First-principles data

At the DFT-HSE06 level, a neutral Ta-on-W antisite (site 1 of 2) in a sheet of Ta2W2MoS10 (30-atom cell) shows a work function of 5.95 eV.

At the CAM-B3LYP level, TaZrScO₆ (#102) shows a calculated widest gap near the Fermi level of 8.117 eV and a calculated gap between filled and empty levels of 8.117 eV.

According to DFT-r2SCAN, aluminum-site lead (site 1 of 2) in Al₄Ag (#87) (on 1 of 32 sublattice sites) has a density of states within about 0.4 eV of the Fermi level of 0.355 states/eV per atom.

According to DFT (LDA), LiKS (1 0 0) (#129) (t_film = 8.5 Å) has an electron affinity of 1.98 eV.

At the DFT-r2SCAN level, RhEuSi₃ (1 0 0) (#107) (t_film = 6.2 Å) shows a work function of 3.97 eV.

At the r2SCAN+D3(BJ) level, carbon-site silicon in Y₂CS (#166) (on 1 of 7 sublattice sites) shows a substitution energy of 0.84 eV.

At the DFT-PBEsol level, a neutral tantalum antisite on the hafnium site in ordered HfTa₁.₅Nb₀.₅C₃ (#2) (relative to the pure elements, supercell of 24 atoms) shows a defect formation energy of 0.80 eV.

According to DFT-r2SCAN, hafnium-site nickel in dihafnium silicide (Hf₂Si) (#140) (6.25% Ni-doped) has a density of states within about 0.4 eV of the Fermi level of 0.556 states/eV per atom.

According to HISS, chlorine-site sulfur in ThSe₂Cl₂ (#12) (on 1 of 12 sublattice sites) has a calculated widest gap near the Fermi level of 1.628 eV, a net spin moment of the cell of 1 μB and a largest spin moment on one atom of 0.102 μB.

At the BEEF-vdW level, RuTi₂ (0 1 0) (#63) (t_film = 19.8 Å) shows a work function of 4.54 eV.

At the DFT-HSE06 level, TaNaN₂ (1 1 0) (#122) (t_film = 15.0 Å) shows a calculated band gap of 1.92 eV.

According to r2SCAN+rVV10, Ga₃P₂As (0 0 1) (#12) (t_film = 10.0 Å) has a work function of 4.53 eV.

At the DFT-r2SCAN level, InCuCoNb (1 1 0) (#216) (t_film = 4.3 Å) shows a work function of 4.44 eV.

At the DFT-HSE06 level, the (110) surface of MgRh2Si (Fm-3m) (6.3 Å film) shows a calculated band gap of 0.00 eV.

According to HLE16, PrSr₂SbO₆ (#14) has a largest spin moment on one atom of 2.132 μB.

At the HSEsol level, CuCoRu₂ (112̄0) (#187) (t_film = 5.2 Å) shows a net moment of 1.40 μB per atom.

According to DFT-r2SCAN, the neutral gallium vacancy in GaZn₂Ru₄Ge (#123) (relative to the pure elements, supercell of 32 atoms) has a defect formation energy of 4.01 eV.

At the optB86b-vdW level, the neutral carbon vacancy in V₂LaSi₂C (#123) (relative to the pure elements, supercell of 24 atoms) (remark: doubtful: it includes the strain energy of another functional's geometry) shows a defect formation energy of 1.32 eV.

According to DFT-HSE06, a (11-20) film of BaAlSnH (about 11 Å thick (on the ordered crystal's own axes)) has an electron affinity of 3.39 eV.

At the PET-OMat-S (machine-learned potential) level, FeV₂ (101̄0) (#164) (t_film = 14.0 Å) shows a surface energy of 2.99 J/m².

According to DFT-HSE06, tellurium-site bismuth (site 3 of 3) in a sheet of ordered Sb₂S₀.₅Te₂.₅ (on 1 of 10 sublattice sites) (remark: doubtful: this method may have relaxed the cell to another structure than the given one) has a work function of 4.94 eV.

According to GAM, tungsten-site antimony (site 3 of 3) in W₃V₂C₂N₃ (#156) (on 1 of 12 sublattice sites) (remark: doubtful: it includes the strain energy of another functional's geometry) has a substitution energy of 4.78 eV.

At the DFT-PBEsol level, the neutral iridium vacancy (4-fold site) in CoIr₅Mg₂B₂ (#127) (relative to the pure elements, supercell of 40 atoms) shows a defect formation energy of 2.07 eV.

According to DFT-r2SCAN, the (10-10) surface of Zr6AlAs2 (P-62m) (12.7 Å film) has a mean distance to the nearest neighbour of 2.775 Å, a distance between the film's outermost nuclei of 11.01 Å and a shortest distance between two atoms of 2.713 Å.

At the DFT-HSE06 level, Rh₅Mg₄Ge (#123) (remark: doubtful: it includes the strain energy of another functional's geometry) shows an energy of formation of -0.69 eV per atom.

According to r2SCAN+D3(BJ), MoLi₂NaF₆ (#148) has a calculated widest gap near the Fermi level of 3.103 eV and a calculated gap between filled and empty levels of 3.103 eV.

At the DFT-PBEsol level, tellurium-site arsenic (site 3 of 3) in ordered HgS₀.₂Se₀.₂Te₀.₆ (#8) (on 1 of 9 sublattice sites) shows a substitution energy of 0.76 eV.

At the v2-sregTM level, Al₃TiSc₄ (#123) shows a density of states within about 0.4 eV of the Fermi level of 0.694 states/eV per atom, a spin polarisation near the Fermi level of 7.90 % and a largest spin moment on one atom of 1.491 μB.

According to rev-vdW-DF2, HfGeTe (1 0 0) (#129) (t_film = 9.6 Å) has a work function of 4.51 eV.

At the DFT-HSE06 level, FeTaB₄ (112̄0) (#191) (t_film = 7.7 Å) (remark: doubtful: the cells may be in different spin or electronic states, so their differences needn't come from the stated change) shows a density of states within about 0.2 eV of the Fermi level of 0.155 states/eV per atom.

According to SevenNet-0 (machine-learned potential), VPbAsO₆ (#149) has a bulk modulus of 96 GPa.

According to r2SCAN+D3(BJ), A-site-ordered perovskite Cu₃V₄YO₁₂ has a density of states within about 0.4 eV of the Fermi level of 0.348 states/eV per atom, a spin polarisation near the Fermi level of 98.67 % and a largest spin moment on one atom of 0.925 μB.